Calculated properties

Heusler VCo₂Sn(110) slab, slab thickness = 4.3 Å
functional: GGA-PBE
remark: doubtful
average nearest-neighbor distance: 2.356 Å
shortest interatomic distance: 2.244 Å

WSTe (R3m), two-dimensional crystal, layer count 2
functional: PBE+D3(BJ)
cleavage energy: 0.8 J m⁻²